Computed values

At the TASK on r²SCAN geometries level, V-doped InGaZnO4 (R3m, 11.1% of In sites substituted, 1.4×10²¹ cm⁻³) (crystal with separate Ga and Zn layers, neutral dopants in a periodic supercell, undoped r2SCAN lattice parameters, C_s site symmetry, without SOC) (remark: not checked against measurements; another form is close in energy, and other methods may prefer it; the relaxation didn't fully converge) shows a band center of the lowest minority-spin V d-derived CB state above the valence-band maximum of 4.50 eV, a bottom of the lowest-lying minority-spin vanadium d band in the conduction band above the valence-band edge of 4.40 eV, an upper edge of the lowest minority-spin V d band in the conduction band, above the VBM of 4.57 eV, a fractional occupation of the lowest minority-spin V d level in the CB of 0.0 % and a V character of the lowest minority spin V d-derived conduction-band level of 76 %.